At the SevenNet-l3i5 (machine-learned potential) level, KAuRe2O8 (I-4) shows a lowest optical phonon at the zone centre (negative if imaginary) of -49.80 cm⁻¹.
According to MACE-MPA-0 (machine-learned potential), TiSiO4 (P321) has a lowest optical phonon at the zone centre (negative if imaginary) of -49.04 cm⁻¹.
According to PET-MAD-S 1.6+D3(BJ) (machine-learned potential), NaGaSTe (R3m) has a lowest optical phonon at the zone centre (negative if imaginary) of 58.64 cm⁻¹.
According to LDA, BaMg2Bi2 (P-3m1) has a lowest optical phonon at the zone centre (negative if imaginary) of 52.15 cm⁻¹.
According to PET-MAD-S 1.6 (machine-learned potential), CuLi2F3 (I4/mmm) (remark: doubtful: it relaxed to a cell whose proportions differ from the given one's by over 8%) has a lowest optical phonon at the zone centre (negative if imaginary) of -83.50 cm⁻¹.
According to MACE-MPA-0 (machine-learned potential), Pb6ZnS7 (R-3m) has a lowest optical phonon at the zone centre (negative if imaginary) of -60.01 cm⁻¹.
According to r2SCAN, AlB2-type NbB2 (P6/mmm) (+2% uniaxial strain along [0001], other dimensions held) has a lowest optical phonon at the zone centre (negative if imaginary) of 404.7 cm⁻¹.
According to PBE, Na2TaNbO6 (Fm-3m) has a lowest optical phonon at the zone centre (negative if imaginary) of -128.7 cm⁻¹ and a mean electronic relative permittivity of 5.678.